Calculated properties

DFT-r2SCAN gives P incorporated on an interfacial Al lattice site in a commensurate Al$_3$Sc(111)/Ti(0001) heterostructure (lowest-energy site, 1 solute per 0.87 nm², 1:4 coincidence of surface cells, 0° rotation, Ti strained -1.6% and -1.6%) (remark: an idealized interface, with no sites tried inside the Ti; a lower structure may exist; a lower, rearranged form isn't counted) a nearest Ti neighbor distance of the P solute of 2.57 Å, a nearest Al neighbor distance of the P solute of 2.60 Å, a nearest Sc neighbor distance of the P solute of 2.78 Å and a Voronoi volume of the P solute of 16.3 Å³.

DFT-r2SCAN predicts that P substituting for Si at the coincidence interface of C54 TiSi2(001) with Ru(0001) (most stable site, one solute atom per 0.79 nm², matched at 1:3 surface cells, rotated by 29.9°, Ru strained by 2% and 1.4%, with a the shortest axis and c the longest) (remark: an idealized interface, with no sites tried inside the Ru) has a nearest Ti neighbor distance of the P solute of 2.47 Å, a nearest Si neighbor distance of the P solute of 2.49 Å, a Bader charge of the P solute of -1.18 e and a Voronoi volume of the P solute of 14.1 Å³.